Calculations on BaSc3Sb [I4/mmm, tetragonal] with r2SCAN+rVV10 yield a formation enthalpy of -0.55 eV atom⁻¹.
Calculations on Sr2Mo2Ni15 [R-3m] with r²SCAN yield a formation enthalpy of 0.02 eV atom⁻¹.
Calculations on NaAlC [P4/nmm] with r²SCAN yield a formation enthalpy of 0.06 eV atom⁻¹.
With r²SCAN, we obtain for RaAl2Ge2 [I4/mmm, tetragonal] a formation enthalpy of -0.44 eV atom⁻¹.
With r2SCAN+rVV10, we obtain for cubic zinc peroxide a formation enthalpy of -0.95 eV atom⁻¹. Experiment gives ZnO2 (Pa-3) a formation enthalpy of -300 kJ/mol.
Calculations on LaCoSi [P4/nmm] with GGA-PBEsol yield a formation enthalpy of -0.72 eV atom⁻¹.
Calculations on Ga2Hf5N6 [P-3m1] with r²SCAN yield a formation enthalpy of -1.50 eV atom⁻¹.
With GGA-PBEsol, we obtain for Li7Mg2Ga7O16 [P2/m, monoclinic] a formation enthalpy of -2.13 eV atom⁻¹.